r2SCAN+rVV10 shifted to the HSE06 gap predicts that monoclinic BaPt(CN)4·4H2O [#15] has a real part of the complex refractive index at 589 nm of 2.55 and an α at 589 nm (direct transitions only) of 25 per μm. When BaPt(CN)4·4H2O (C2/c) is measured, the refractive index is 1.6704 (monoclinic, yellow, at 589.6 nm).
r2SCAN+U shifted to the HSE06 gap predicts that orthorhombic Fe3P6O20 [#20] has a real part of the complex refractive index at 589 nm of 1.15.
r2SCAN+rVV10 shifted to the HSE06 gap predicts that monoclinic RbAs2Cl8 [#12] has a real part of the complex refractive index at 589 nm of 1.24.
r2SCAN shifted to the HSE06 gap gives monoclinic K2Ag2TeO6 [#12] a real part of the complex refractive index at 589 nm of 4.46.
r2SCAN+rVV10 shifted to the HSE06 gap predicts that triclinic CsVSeS2 [#2] has a refractive index at 589 nm at 35° to the c axis of 2.62, a 589 nm refractive index along an indicatrix axis inclined at 12° to b of 3.18 and a refractive index at 589 nm in a direction 21° from the a axis of 3.90.
r2SCAN+rVV10 shifted to the HSE06 gap gives Cs2SeI2Br4 [I4/mmm] a real part of the complex refractive index at 589 nm of 1.96.
r2SCAN+U shifted to the HSE06 gap gives Ba3Ti20O40 [C2/m] a real part of the complex refractive index at 589 nm of 1.63.
r2SCAN shifted to the HSE06 gap gives Rb2Ag(CO3)2 [C2/m] a real part of the complex refractive index at 589 nm of 1.62.
r2SCAN+rVV10 shifted to the HSE06 gap gives rhombohedral UH2Br [#166] a real part of the complex refractive index at 589 nm of 2.10.
r2SCAN shifted to the HSE06 gap gives tetragonal La2PtO2 [#139] a real part of the complex refractive index at 589 nm of 2.47.
r2SCAN+rVV10 shifted to the HSE06 gap predicts that Rb2Tl2Se3 [C2/m] has a real part of the complex refractive index at 589 nm of 1.90.
r2SCAN shifted to the HSE06 gap predicts that monoclinic Pb2OsO5(OH) [#8] has a real part of the complex refractive index at 589 nm of 2.08.